Calculated properties

Formula	Case	Theory	Electron affinity [eV]
Al2SSe	two-dimensional (2D) nanosheet	HSE06	3.76
S3Br	sheet	PBE	5.07
HgS2SbSe	two-dimensional (2D) nanosheet	PBEsol	4.80
Sb2Te3	two-dimensional (2D) nanosheet, in-plane uniaxial ε = +4%, ⊥ shortest lattice translation	PBE	3.91